| crystal | symmetry | system | theory | result |
|---|---|---|---|---|
| SnMgO2 | I4mm | +1% (100) biaxial strain | HSE06+D3 | lowest optical phonon at the zone centre (negative if imaginary) 219.7 cm⁻¹ |
| AgZr4Hf | P4/mmm | - | DFT-PBEsol | phonon-limited resistivity at 300 K 71.3 μΩ cm |
| Ti6ZnSn2 | P-62m | - | r2SCAN+SOC | density of states within about 0.2 eV of the Fermi level 0.917 states/eV per atom |
| Al2Ni3ZnHf2 | P-4m2 | - | HISS+SOC | volume 14.2 Å³/atom |